Computed values

Y₂Pd₃Ga₅ in Cmc2₁ was studied in r2SCAN, where its Bader volume averaged over Y sites equals 15.2 Å³, its Bader volume averaged over Pd sites equals 21.5 Å³ and its Bader volume averaged over Ga sites equals 16.9 Å³. SrGeTeO₆ in P3̄1c was studied in r2SCAN, where its Bader volume averaged over Sr sites equals 17.6 Å³, its Bader volume averaged over Ge sites equals 6.1 Å³, its Bader volume averaged over Te sites equals 8.6 Å³ and its Bader volume averaged over O sites equals 14.9 Å³. Within r2SCAN, TaV₅Ga₆ in P2/m is found to have a Bader volume averaged over Ta sites of 16.6 Å³, a Bader volume averaged over V sites of 12.0 Å³ and a Bader volume averaged over Ga sites of 16.6 Å³. Y₃Mg₃Ir₂Ag in P6̄2m was studied in r2SCAN, where its Bader volume averaged over Y sites equals 16.4 Å³, its Bader volume averaged over Mg sites equals 7.5 Å³, its Bader volume averaged over Ir sites equals 39.2 Å³ and its Bader volume averaged over Ag sites equals 41.1 Å³. Within r2SCAN, Cr3MnAs4 in P2/m is found to have a Bader volume averaged over Cr sites of 11.3 Å³, a Bader volume averaged over Mn sites of 11.5 Å³ and a Bader volume averaged over As sites of 23.0 Å³. Within r2SCAN, CaRh₃O₆ in P2₁/m is found to have a Bader volume averaged over Ca sites of 10.9 Å³, a Bader volume averaged over Rh sites of 11.7 Å³ and a Bader volume averaged over O sites of 10.8 Å³. In₅Ga₆ in C2/m was studied in r2SCAN, where its Bader volume averaged over In sites equals 24.1 Å³ and its Bader volume averaged over Ga sites equals 20.5 Å³. Within r2SCAN, Ca₆Pd₅ in Immm is found to have a Bader volume averaged over Ca sites of 14.8 Å³ and a Bader volume averaged over Pd sites of 34.1 Å³. YPd2Sn in P63/mmc was studied in r2SCAN, where its Bader volume averaged over Y sites equals 15.1 Å³, its Bader volume averaged over Pd sites equals 21.6 Å³ and its Bader volume averaged over Sn sites equals 22.3 Å³. Ta₈Nb₅ in P1̄ was studied in r2SCAN, where its Bader volume averaged over Ta sites equals 18.6 Å³ and its Bader volume averaged over Nb sites equals 17.1 Å³. Within r2SCAN, Mg3Rh3Sn in R-3m is found to have a Bader volume averaged over Mg sites of 5.9 Å³, a Bader volume averaged over Rh sites of 26.6 Å³ and a Bader volume averaged over Sn sites of 21.5 Å³. Y₃Pd₁₂Sb in P4/mmm was studied in r2SCAN, where its Bader volume averaged over Y sites equals 13.2 Å³, its Bader volume averaged over Pd sites equals 17.9 Å³ and its Bader volume averaged over Sb sites equals 17.0 Å³. Within r2SCAN, CsPm(SeO4)2 in P-3 is found to have a Bader volume averaged over Cs sites of 37.8 Å³, a Bader volume averaged over Pm sites of 16.6 Å³, a Bader volume averaged over Se sites of 8.5 Å³ and a Bader volume averaged over O sites of 19.0 Å³. MnCoB in Pmma was studied in r2SCAN, where its Bader volume averaged over Mn sites equals 9.1 Å³, its Bader volume averaged over Co sites equals 10.4 Å³ and its Bader volume averaged over B sites equals 8.3 Å³. perovskite SrTaO₂N was studied in r2SCAN, where its Bader volume averaged over Sr sites equals 15.6 Å³, its Bader volume averaged over Ta sites equals 9.3 Å³, its Bader volume averaged over O sites equals 12.5 Å³ and its Bader volume averaged over N sites equals 14.8 Å³. Within r2SCAN, Ga in C2/m is found to have a Bader volume averaged over Ga sites of 18.1 Å³.